Formula	Symmetry	Case	Functional	Result
La2AsTe	#166	spin-orbit: if heavy	the Boltzmann equation for a metal (on r²SCAN's electron-phonon coupling, with PBEsol's spin-orbit correction)	phonon-limited electrical resistivity at 300 K (r2SCAN, including any spin-orbit correction) 29.14 micro-ohm cm; phonon-limited resistivity at 300 K along the most conductive direction (r2SCAN, with any spin-orbit correction) 26.65 micro-ohm cm; resistivity along the most resistive direction divided by that along the least resistive (r²SCAN, any spin-orbit correction included) 1.35; r2SCAN electron mean free path at 300 K, including any spin-orbit correction 8.2 nm; Drude transport lifetime τ_tr at T = 300 K 13.3 fs; r2SCAN resistivity of a square wire of width 8 nm at 300 K, including any spin-orbit correction 53.0 micro-ohm cm
ScHfSiAs	#160	spin-orbit: if heavy	the Boltzmann equation for a metal (on r²SCAN's electron-phonon coupling, with PBEsol's spin-orbit correction)	phonon-limited electrical resistivity at 300 K (r2SCAN, including any spin-orbit correction) 17.25 micro-ohm cm; phonon-limited resistivity at 300 K along the most conductive direction (r2SCAN, with any spin-orbit correction) 16.37 micro-ohm cm; resistivity along the most resistive direction divided by that along the least resistive (r²SCAN, any spin-orbit correction included) 1.18; r2SCAN electron mean free path at 300 K, including any spin-orbit correction 18.9 nm; electron transport relaxation time τ_tr at 300 K (Drude model, r2SCAN, incl. any SOC correction) 25.5 fs; r2SCAN resistivity of a square wire of width 8 nm at 300 K, including any spin-orbit correction 52.9 micro-ohm cm
ScHf2N3 (scandium hafnium nitride)	#186	spin-orbit: if heavy	the Boltzmann equation for a metal (on r²SCAN's electron-phonon coupling, with PBEsol's spin-orbit correction)	phonon-limited electrical resistivity at 300 K (r2SCAN, including any spin-orbit correction) 24.99 micro-ohm cm; phonon-limited resistivity at 300 K along the most conductive direction (r2SCAN, with any spin-orbit correction) 19.74 micro-ohm cm; resistivity along the most resistive direction divided by that along the least resistive (r²SCAN, any spin-orbit correction included) 1.46; r2SCAN electron mean free path at 300 K, including any spin-orbit correction 12.7 nm; electron transport relaxation time τ_tr at 300 K (Drude model, r2SCAN, incl. any SOC correction) 20.6 fs; r2SCAN resistivity of a square wire of width 8 nm at 300 K, including any spin-orbit correction 43.8 micro-ohm cm
Ta5Mo4B2 (tantalum molybdenum boride)	#65	spin-orbit: if heavy	the Boltzmann equation for a metal (on r²SCAN's electron-phonon coupling, with PBEsol's spin-orbit correction)	phonon-limited electrical resistivity at 300 K (r2SCAN, including any spin-orbit correction) 9.75 micro-ohm cm; intrinsic (phonon-limited) resistivity along the easy transport direction at 300 K 7.24 micro-ohm cm; ratio of the largest to the smallest principal resistivity 3.50; r2SCAN electron mean free path at 300 K, including any spin-orbit correction 13.9 nm; electron transport relaxation time τ_tr at 300 K (Drude model, r2SCAN, incl. any SOC correction) 17.5 fs; r2SCAN resistivity of a square wire of width 8 nm at 300 K, including any spin-orbit correction 17.5 micro-ohm cm
Ti2FeRu intermetallic	#225	spin-orbit: if heavy	phonons alone in r²SCAN, at 300 K	phonon-limited electrical resistivity at 300 K (r2SCAN, including any spin-orbit correction) 6.42 micro-ohm cm; r2SCAN electron mean free path at 300 K, including any spin-orbit correction 34.4 nm
Ti2InC	P63/mmc	spin-orbit: if heavy	phonons alone in r²SCAN, at 300 K	phonon-limited electrical resistivity at 300 K (r2SCAN, including any spin-orbit correction) 11.88 micro-ohm cm; r2SCAN electron mean free path at 300 K, including any spin-orbit correction 18.3 nm
Ti3SiN2	#194	spin-orbit: if heavy	phonons alone in r²SCAN, at 300 K	phonon-limited electrical resistivity at 300 K (r2SCAN, including any spin-orbit correction) 52.74 micro-ohm cm; r2SCAN electron mean free path at 300 K, including any spin-orbit correction 3.5 nm
Th2CF2	#164	spin-orbit: if heavy	the Boltzmann equation for a metal (on r²SCAN's electron-phonon coupling, with PBEsol's spin-orbit correction)	phonon-limited electrical resistivity at 300 K (r2SCAN, including any spin-orbit correction) 42.07 micro-ohm cm; phonon-limited resistivity at 300 K along the most conductive direction (r2SCAN, with any spin-orbit correction) 28.88 micro-ohm cm; resistivity along the most resistive direction divided by that along the least resistive (r²SCAN, any spin-orbit correction included) 16.80; r2SCAN electron mean free path at 300 K, including any spin-orbit correction 5.8 nm; electron transport relaxation time τ_tr at 300 K (Drude model, r2SCAN, incl. any SOC correction) 10.3 fs; r2SCAN resistivity of a square wire of width 8 nm at 300 K, including any spin-orbit correction 42.3 micro-ohm cm
WP	P-6m2	spin-orbit: if heavy	the Boltzmann equation for a metal (on r²SCAN's electron-phonon coupling, with PBEsol's spin-orbit correction)	phonon-limited electrical resistivity at 300 K (r2SCAN, including any spin-orbit correction) 10.91 micro-ohm cm; phonon-limited resistivity at 300 K along the most conductive direction (r2SCAN, with any spin-orbit correction) 7.95 micro-ohm cm; resistivity along the most resistive direction divided by that along the least resistive (r²SCAN, any spin-orbit correction included) 1.68; r2SCAN electron mean free path at 300 K, including any spin-orbit correction 10.0 nm; electron transport relaxation time τ_tr at 300 K (Drude model, r2SCAN, incl. any SOC correction) 12.7 fs; resistivity of a square wire of width 8 nm at 300 K 15.0 micro-ohm cm
Sc2AsSe	#166	spin-orbit: if heavy	phonons alone in r²SCAN, at 300 K	phonon-limited electrical resistivity at 300 K (r2SCAN, including any spin-orbit correction) 18.95 micro-ohm cm; r2SCAN electron mean free path at 300 K, including any spin-orbit correction 8.2 nm
Sc2GaAl intermetallic	#225	spin-orbit: if heavy	phonons alone in r²SCAN, at 300 K	phonon-limited electrical resistivity at 300 K (r2SCAN, including any spin-orbit correction) 19.84 micro-ohm cm; r2SCAN electron mean free path at 300 K, including any spin-orbit correction 10.3 nm
LaZn2Ga2 intermetallic	#139	spin-orbit: if heavy	phonons alone in r²SCAN, at 300 K	phonon-limited electrical resistivity at 300 K (r2SCAN, including any spin-orbit correction) 13.74 micro-ohm cm; electron mean free path λ (300 K) 13.1 nm